DFT results

SiHCl₃ adsorbed on dehydrated a-SiO₂ with strained, exposed Si sites and a free OH density of 1.4 nm⁻², coverage 0.69 per nm², reacted: split into SiCl3 (on O) and H (on Si), 1 Si-H bond opened by ωB97M-V//r2SCAN+rVV10 (remark: the same calculation in r2SCAN+rVV10 missed its lab check; one small patch, and a learned potential made the glass; the surface is metastable, as it has a lower form; other products may be lower) -> reactive adsorption energy from the gas (negative if exothermic) -1.84 eV
H₂O₂ on clean Si(100)-p(2×2) with buckled dimers, coverage 0.85 per nm², reacted: split into 2 × OH (on Si), 1 O-O bond opened by rev-vdW-DF2//r2SCAN+rVV10 (remark: the same calculation in r2SCAN+rVV10 missed its lab check; other products may be lower) -> reactive adsorption energy from the gas (negative if exothermic) -6.47 eV